Ba2UMnS2O4 [I4/mmm] / SOGGA (remark: doubtful: the cell and its end members may not have kept one structure) / mixing energy relative to Ba2UMnO6 and Ba2UMnS6 in the Fm-3m structure 59.55 meV/atom
Ba2UMnS4O2 [I4/mmm] / r2SCANh (remark: doubtful: it includes the strain energy of another functional's geometry) / mixing energy relative to Ba2UMnO6 and Ba2UMnS6 in the Fm-3m structure -88.76 meV/atom